DFT results

crystal	case	functional	remark	z of the middle anion minus the mean metal z at s = 2.63 Å [Å]	z of the middle anion minus the mean metal z at s = 3.04 Å [Å]	z of the middle anion minus the mean metal z at s = 3.43 Å [Å]	z of the middle anion minus the mean metal z at s = 3.81 Å [Å]	z of the middle anion minus the mean metal z at s = 4.2 Å [Å]	z of the middle anion minus the mean metal z at s = 4.58 Å [Å]
monolayer In2SSe2 in the α-In2Se3 structure with atomic sequence S–In–Se–In–Se from bottom to top	reaction coordinate s = path length over all atoms, coherent switching at fixed lattice starting with the fourfold metal below and sixfold above, polar form: fourfold metal below	r2SCAN+rVV10	not checked against measurements	-0.02	-0.12	-0.21	-0.29	-0.35	-0.38